Sr2InTeO6 (P21/c) / r2SCAN / shortest Te–O distance 2.03 Å / shortest In–O distance 2.17 Å / shortest Sr–O distance 2.53 Å
orthorhombic Sc4Co3Pt (Pmmm, No. 47) / r2SCAN / shortest Sc–Co distance 2.69 Å / shortest Sc–Pt distance 2.76 Å
monoclinic BaSn2O3 (C2/c, No. 15) / r2SCAN / shortest Sn–O distance 2.05 Å / shortest Ba–O distance 2.64 Å
tetragonal Cs4Pa3O10 (I4/mmm, No. 139) / r2SCAN / shortest Pa–O distance 2.00 Å / shortest Cs–O distance 3.13 Å
monoclinic Cs2Cu2PdBr6 (C2/m, No. 12) / r2SCAN+rVV10 / shortest Cu–Br distance 2.33 Å / shortest Pd–Br distance 2.47 Å / shortest Cs–Pd distance 3.49 Å
orthorhombic RbRuCl6 (Cccm, No. 66) / r2SCAN+rVV10 / shortest Ru–Cl distance 2.30 Å / shortest Rb–Cl distance 3.35 Å
cubic Ca3Ir4Si4 (I-43m, No. 217) / r2SCAN / shortest Ir–Si distance 2.28 Å / shortest Ca–Si distance 3.04 Å
Cr3Se4 (P-3m1) / r2SCAN+rVV10 / shortest Cr–Se distance 2.47 Å
ThFe4P2 (Pnnm) / r2SCAN / shortest Fe–P distance 2.26 Å / distance between nearest iron atoms 2.42 Å / shortest Th–P distance 2.95 Å
FeV2O6 (P21/c) / r2SCAN+U / shortest V–O distance 1.71 Å / shortest Fe–O distance 1.90 Å
hexagonal Bi(HSO4)3 (P63, No. 173) / r2SCAN / shortest H–O distance 0.99 Å / shortest S–O distance 1.45 Å / shortest Bi–O distance 2.30 Å
C10H10N4O6Zn (P21/c) / r2SCAN+rVV10 / shortest O–H distance 0.98 Å / shortest C–H distance 1.08 Å / shortest C–O distance 1.24 Å / distance between nearest nitrogen atoms 1.32 Å / shortest C–N distance 1.33 Å / shortest Zn–N distance 2.06 Å